Computed values

1. SiOCH, modeled as methylated amorphous SiO$_{2}$ with 2.8 Si-CH$_{3}$ and 1.4 OH per nm², inhibitor layer of phenol (bound by phenol → C6H5O* + H*, opening a bond of the surface), 1.45 nm² supercell: optB88-vdW//r²SCAN+rVV10 (remark: r2SCAN+rVV10 missed its lab check on layers' densities and losses; one patch of a glass that a learned potential made; the slab may have a lower form; this layer may not form) saturation coverage, until sites run out or further molecules gain over 0.5 eV less than the first 3.4 molecules per nm²